First-principles data

amorphous HfO2 with 6.7 OH per nm², diethylzinc adsorbed on a full inhibitor layer of (dimethylamino)trimethylsilane (bound by SiMe3(NMe2) + H* → SiC3H9* + C2H7N; 2.5 per nm²), 1.19 nm² cell, gas at 10 Pa by transition-state theory on HSE06-D3(BJ)//r2SCAN+rVV10 (remark: not checked against measurements; one patch of a glass that a learned potential made; with estimated vibrations) → log10 of the equilibrium fractional coverage by the intact molecule, ignoring reactions (250 °C) -7.4
low-cristobalite SiO<sub>2</sub>(101) carrying 4.9 Si-H moieties per nm², reaction HfCp(NMe2)3 → Hf(C5H5)(NMe2)2* + NMe2* (opening one of the surface's Si-O bonds; HfCp(NMe2)3 = (cyclopentadienyl)tris(dimethylamido)hafnium), 1.63 nm² cell by ωB97M-V//r2SCAN+rVV10 (remark: not checked against measurements) → reaction energy (from the separated reactants to the adsorbed products) -0.18 eV
bare TiN(100) surface, reaction Ru(cymene)(chd) → Ru(chd)* + cymene* (Ru(cymene)(chd) = (1,3-cyclohexadiene)(p-cymene)ruthenium) at a full inhibitor layer of acetic acid (bound by AcOH → C2H3O2* + ½ H2; 5.6 per nm²), less one molecule per cell,, 1.78 nm² cell, gas at 10 Pa by transition-state theory on rev-vdW-DF2//r2SCAN+rVV10 (remark: not checked against measurements; from a constrained structure, not a true saddle; the final products' energy is unknown; with estimated vibrations) → log10 of the net rate per site in s⁻¹, ignoring competing reactions (150 °C) -55.6, log10 of the net rate per site in s⁻¹, ignoring competing reactions (250 °C) -45.4, log10 of the net rate per site in s⁻¹, ignoring competing reactions (350 °C) -38.5
bare (0001) face of ruthenium, reaction [C4H7O]* + HfCp2Me2 → Me* + [C4H7O]Hf(C5H5)2Me* (HfCp2Me2 = bis(cyclopentadienyl)dimethylhafnium) at a full inhibitor layer of butanal (bound by butanal → C4H7O* + ½ H2; 3.8 per nm²), less one molecule per cell,, 1.57 nm² cell by r2SCAN+rVV10 (remark: not checked against measurements; from a constrained structure, not a true saddle) → transition-state energy (relative to the separated reactants) -0.72 eV, activation barrier (from the adsorbed state) 0.30 eV
bare (110) face of tungsten, reaction AlMe2(OiPr) → AlC4H10O* + CH3* (AlMe2(OiPr) = isopropoxodimethylaluminium) at a full inhibitor layer of aniline (bound by aniline → C6H6N* + ½ H2; 2.7 per nm²), 1.48 nm² cell by optB88-vdW//r2SCAN+rVV10 (remark: not checked against measurements; an unconfirmed saddle; the inhibitors move aside, over an unknown barrier; the top may be a constrained point on the way into the layer) → transition-state energy (relative to the separated reactants) 0.00 eV, activation barrier (from the adsorbed state) 1.31 eV, shift of the transition-state energy by the inhibitor (inhibited less uninhibited surface, each at its best site) 2.54 eV